monoclinic Mg6SSe5 (C2/m, no. 12) / MACE-MPA-0 (machine-learned potential) / VRH shear modulus G: 42.73 GPa / E_VRH: 104.5 GPa / Poisson's ratio (Voigt–Reuss–Hill average): 0.222 / speed of sound (longitudinal, polycrystalline): 5.535 km s⁻¹ / aggregate shear-wave velocity V_S: 3.308 km s⁻¹ / Θ_D (elastic): 399.6 K
tetragonal H2Ra2S (I4/mmm, no. 139) / r2SCAN / VRH shear modulus G: 15.35 GPa / E_VRH: 40.33 GPa / elastic constant C11: 75.22 GPa / elastic constant C12: 11.92 GPa / elastic constant C13: 19.15 GPa / elastic constant C33: 74.51 GPa
rhombohedral BiBr3 (R-3, no. 148) / rVV10 / VRH shear modulus G: 6.31 GPa / E_VRH: 16.37 GPa / elastic constant C11: 23.42 GPa / elastic constant C12: 10.61 GPa / elastic constant C13: 7.90 GPa / elastic constant C33: 21.48 GPa
monoclinic BrCClN2Sr2 (Cm, no. 8) / SevenNet-0 (machine-learned potential) / VRH shear modulus G: 13.09 GPa / E_VRH: 35.07 GPa / Poisson's ratio (Voigt–Reuss–Hill average): 0.340
rhombohedral Ag4AlCu3 (R3m, no. 160) / SevenNet-0 (machine-learned potential) / VRH shear modulus G: 20.73 GPa / E_VRH: 58.10 GPa / elastic constant C11: 133.1 GPa / elastic constant C12: 90.06 GPa / elastic constant C13: 74.68 GPa / elastic constant C33: 138.2 GPa
rhombohedral Al4CdSSb4 (R3m, no. 160) / SevenNet-0 (machine-learned potential) / VRH shear modulus G: 16.78 GPa / E_VRH: 45.10 GPa / elastic constant C11: 71.83 GPa / elastic constant C12: 36.34 GPa / elastic constant C13: 34.58 GPa / elastic constant C33: 77.88 GPa
monoclinic Au2Ni6Pb11Sn (Pm, no. 6) / PET-OMat-S (machine-learned potential) / VRH shear modulus G: 22.03 GPa / E_VRH: 59.27 GPa / maximum zone-centre phonon frequency ω_max of the modelled cell: 163.6 cm-1 / energy relative to the composition-weighted average of Ni3AuSn6 and Ni3AuPb6 in their R-3m forms: 1.183 meV/atom / Poisson's ratio (Voigt–Reuss–Hill average): 0.345 / speed of sound (longitudinal, polycrystalline): 2.874 km s⁻¹
monoclinic Al3Pd7 (C2/m, no. 12) / MACE-MPA-0 (machine-learned potential) / VRH shear modulus G: 57.14 GPa / E_VRH: 152.4 GPa / Poisson's ratio (Voigt–Reuss–Hill average): 0.333 / speed of sound (longitudinal, polycrystalline): 4.979 km s⁻¹ / aggregate shear-wave velocity V_S: 2.489 km s⁻¹ / Θ_D (elastic): 338.1 K
tetragonal Ba2NSbSr (P4/mmm, no. 123) / r2SCAN / VRH shear modulus G: 31.67 GPa / E_VRH: 76.40 GPa / elastic constant C11: 88.11 GPa / elastic constant C12: 16.61 GPa / elastic constant C13: 22.81 GPa / elastic constant C33: 89.66 GPa
ScZrSe (P4/nmm) / PET-OMat-S (machine-learned potential) / VRH shear modulus G: 35.36 GPa / E_VRH: 91.78 GPa / elastic constant C11: 106.7 GPa / elastic constant C12: 76.75 GPa / elastic constant C13: 46.10 GPa / elastic constant C33: 130.1 GPa
tetragonal As3Ba2La4N2 (I4/mmm, no. 139) / PET-MAD-S 1.6 (machine-learned potential) / VRH shear modulus G: 24.63 GPa / E_VRH: 65.34 GPa / elastic constant C11: 103.6 GPa / elastic constant C12: 71.82 GPa / elastic constant C13: 31.64 GPa / elastic constant C33: 96.30 GPa
tetragonal LuNi2Ru4Y5 (I4/mmm, no. 139) / PET-OMat-S (machine-learned potential) / VRH shear modulus G: 40.42 GPa / E_VRH: 106.9 GPa / maximum zone-centre phonon frequency ω_max of the modelled cell: 200.1 cm-1 / energy relative to the composition-weighted average of Y3Ru2Ni and Lu3Ru2Ni in their P4/mmm forms: 0.543 meV/atom / Poisson's ratio (Voigt–Reuss–Hill average): 0.322 / speed of sound (longitudinal, polycrystalline): 4.345 km s⁻¹
orthorhombic Al2AsIn8PSb8 (C222, no. 21) / PET-OMat-S (machine-learned potential) / VRH shear modulus G: 21.08 GPa / E_VRH: 54.12 GPa / maximum zone-centre phonon frequency ω_max of the modelled cell: 299.1 cm-1 / energy relative to the composition-weighted average of In4AlPSb4 and In4AlAsSb4 in their I-4m2 forms: -0.403 meV/atom / Poisson's ratio (Voigt–Reuss–Hill average): 0.284 / Vickers hardness predicted by an empirical model: 3.183 GPa
monoclinic Ge4SnTe5 (Cm, no. 8) / PET-OMat-S (machine-learned potential) / VRH shear modulus G: 17.98 GPa / E_VRH: 44.93 GPa / Poisson's ratio (Voigt–Reuss–Hill average): 0.249 / speed of sound (longitudinal, polycrystalline): 3.018 km s⁻¹ / aggregate shear-wave velocity V_S: 1.744 km s⁻¹ / Θ_D (elastic): 186.7 K
trigonal Ca2Cu4GeSi (P-3m1, no. 164) / PET-OMAD-S (machine-learned potential) / VRH shear modulus G: 40.07 GPa / E_VRH: 99.14 GPa / elastic constant C11: 181.6 GPa / elastic constant C12: 52.39 GPa / elastic constant C13: 16.33 GPa / elastic constant C33: 84.73 GPa
MgPt3O8 (R-3m) / MACE-MPA-0+D3(BJ) (machine-learned potential) / VRH shear modulus G: 46.07 GPa / E_VRH: 117.2 GPa / elastic constant C11: 244.3 GPa / elastic constant C12: 75.23 GPa / elastic constant C13: 44.96 GPa / elastic constant C33: 79.04 GPa